DFT results

At the hybrid DFT (HSE06) level, an interstitial C atom close to the interface between SiO$_{2}$ and 4H-SiC(1$\bar{1}$00) (a-SiO$_{2}$, distance to interface 2 = 1.0 Å, q = +2: bonds to 1 C + 3 Si, q = -2: bonds to 1 C + 2 Si) (remark: one site in one model; this method missed its lab check) shows an isotropic C$\bar{1}$3 hyperfine parameter of the atom with the largest spin population, charge +1 of 452.4 MHz.